First-principles data

Formula; Case; Method; Remark; E_ads for reactive adsorption from the gas phase (negative if exothermic) [eV]
OH adsorbed on α-cristobalite SiO2(101) with 2.4 OSiMe3 and 2.4 OH per nm²; coverage 0.61 per nm², reacted: OH2 (with H from the surface, unbound); ωB97M-V//r²SCAN+rVV10; "not checked against measurements; one of several forms of this termination; other products may be lower"; -1.39
MoCl₅ on an otherwise clean Co(0001) surface; coverage 1.19 per nm², reacted: split into MoCl4 (on Co) and Cl (on Co), 1 Mo-Cl bond opened; rev-vdW-DF2; "the same calculation in r2SCAN+rVV10 missed its lab check; other products may be lower"; -4.80
SiCl4 adsorbed on hydroxylated α-Al2O3(0001), with 5.1 terminal OH and 5.1 bridging OH per nm²; coverage 0.73 per nm², reacted: split into SiOHCl3 (with OH from the surface, unbound) and Cl (on Al), 1 Si-Cl bond opened; ωB97M-V//r²SCAN+rVV10; "not checked against measurements; other products may be lower"; -1.40
Ti(NMe2)4 adsorbed on bare amorphous InGaZnO4; coverage 0.86 per nm², reacted: split into TiC6H18N3 (on O and Zn) and C2H6N (on Ga), 1 Ti-N bond opened; ωB97M-V//r²SCAN+rVV10; "not checked against measurements; one small patch, and a learned potential made the glass; other products may be lower"; -4.05
Mo(CO)6 adsorbed on amorphous Si3N4 with 4.3 NH2 and 4.3 NH per nm²; coverage 0.86 per nm², reacted: MoC6H2NO6 (with NH2 from the surface, on Si); ωB97M-V//r²SCAN+rVV10; "not checked against measurements; one small patch, and a learned potential made the glass; the surface is metastable, as it has a lower form; other products may be lower"; -0.44
RuO4 adsorbed on bare RuAl(110); coverage 1.00 per nm², reacted: split into RuO2 (on Al and Ru) and 2 × O (on Al and Ru), 2 Ru-O bonds opened; r²SCAN+rVV10; "this method missed its lab check; other products may be lower"; -6.95
Br₂ on Si(100)-(2×1) bearing an OH–H pair on every dimer in the same-side (non-alternating) arrangement along the row; coverage 0.85 per nm², reacted: split into 2 × Br (on Si), 1 Br-Br bond opened; r²SCAN+rVV10; "not checked against measurements; other products may be lower"; -2.89
hexafluoroacetylacetone (enol) adsorbed on amorphous HfO2 with 6.7 OH per nm²; coverage 0.84 per nm², reacted: split into C5HO2F6 (on Hf) and H (on O), 1 O-H bond opened; ωB97M-V//r²SCAN+rVV10; "not checked against measurements; one small patch, and a learned potential made the glass; other products may be lower"; -1.82